DFT results

compound; method; refractive index at 589 nm nearly normal to the ab plane; n(589 nm) at 6° from the a axis; real part of the refractive index for E ∥ b at 589 nm
doubly ordered perovskite WNiYNaO6; r2SCAN+U shifted to the HSE06 gap; 2.13; 2.17; 2.20